compound	space group	method	remark	average electron effective mass [m_0]
Cs2MgI4	I4/mmm	PBEsol+D3	-	0.43
Na2CdSiS4	I-42m	DFT-r2SCAN	-	0.34
BaSe2O5	C2/c	r2SCAN+D3(BJ)	-	1.09
Zn2SnGeAs4	I-4	r2SCAN+D3(BJ)	-	0.04
SrCaU2O8	P2/m	DFT-HSE06	doubtful	3.19
GaSF	Pnnm	rVV10	-	0.31
BeOsSi	I4mm	DFT-r2SCAN	-	0.52
Hf2PdNiSi2	R3m	DFT-PBEsol	doubtful	0.68
LaInZnTe3	P2_1/m	DFT-r2SCAN	-	0.24
CsKLaBiSe4	P2/m	DFT-HSE06	doubtful	0.31
CdHgZn3Te5	R3m	DFT-PBEsol	-	0.04
K4Mg4As2BiSb	I4mm	DFT-PBEsol	-	0.12